Simulation summary

[rev-vdW-DF2] elementary step SiH2Br2* + * → SiH2Br* + Br* on Mo(321) (remark: this method missed its lab check; it probably has a faster way to split; the saddle is mainly another motion than the bond's breaking; further bonds break past the saddle): activation barrier from the adsorbed reactant = 0.00 eV, energy of the transition state relative to the gas-phase reactant = -1.01 eV
[rev-vdW-DF2] CH3CH(CH3)OH* → CH3C(CH3)OH* + H* on Rh(111) already carrying 3.0 × 10¹⁴ PF3/cm², 1.01 nm² cell (remark: this method missed its lab check on clean surfaces' barriers): activation barrier from the adsorbed reactant = 0.80 eV, energy of the transition state less that on the clean surface, both relative to the gas = -0.15 eV